First-principles data

Calculations on LaAl$_2$ (P6/mmm) with r²SCAN yield a permittivity at 633 nm (ε1) of 4.3 and a permittivity at 633 nm (ε2) of 16.
With r²SCAN, we obtain for Hf3Nb2B6 (Cmmm) a permittivity at 633 nm (ε1) of 6.6 and a permittivity at 633 nm (ε2) of 15.